MS2 predicts that B1 CeS has a spin moment of cerium of 1.02 Bohr magnetons. Measurements on it find an ordered moment of 0.57 μB (cubic, for Ce, 4.2 K). r2SCAN+D3 predicts that CeSi [Pnma, orthorhombic] has a spin moment of cerium of 1.06 Bohr magnetons. PBE0 predicts that CeB4 [P4/mbm, tetragonal] has a spin moment of cerium of 0.00 Bohr magnetons. BLYP gives CeRhIn5 [P4/mmm, tetragonal] a spin moment of cerium of 0.91 Bohr magnetons. Experimentally, CeRhIn5 (P4/mmm) has an ordered moment of 0.8 μB (for Ce, approximate value).